First-principles data

Ag2CuTe2Tl (C2/m, #12) was studied in r²SCAN+rVV10, where its theoretical energy band gap equals 0.60 eV.
Within r2SCAN meta-GGA, AuI2K5O2 (I4/mmm, #139) is found to have a theoretical energy band gap of 1.85 eV.